Simulation summary

## rhombohedral BiFeO3 in R3c
mBJ results
maximum atom-resolved spin moment: 4.002 Bohr magnetons
measured: ordered moment 3.75 μB (R3c, for Fe)

## Cs2MnCl6 in Fm-3m, (110) surface plane, 3.6 Å thick film
GGA-PBEsol results
maximum atom-resolved spin moment: 2.782 Bohr magnetons

## Mn2CoO6 in P-31m, 2D sheet, thickness 1 layer
r²SCAN+D3(BJ) results
maximum atom-resolved spin moment: 2.684 Bohr magnetons

## LiCrGe2O6 in C2/c, (001) surface, 5.1 Å film
HISS results
maximum atom-resolved spin moment: 2.504 Bohr magnetons

## Ag2MnCr2S6 in C2/m, (110) surface plane, 10.1 Å thick film
WC results
maximum atom-resolved spin moment: 3.247 Bohr magnetons

## NiF4 in P-1
DFT-LDA results
maximum atom-resolved spin moment: 1.656 Bohr magnetons

## AgCN4H4 in P-1, H_i⁰ center, 40-atom supercell
TASK results
remark: doubtful: differences from other cells or methods may come from unequal k-meshes, smearings or other settings
maximum atom-resolved spin moment: 0.337 Bohr magnetons

## zircon-type TbVO4, (100) surface plane, 10.7 Å thick film
GGA-PBEsol results
maximum atom-resolved spin moment: 5.868 Bohr magnetons